Computed values

According to GFN1-xTB (tight binding), Ge7Si in Pmm2 (+3% biaxial strain in the (100) plane) has a lowest q = 0 optical phonon frequency ν<sub>opt</sub> (minus sign if imaginary) of 63.75 cm^-1.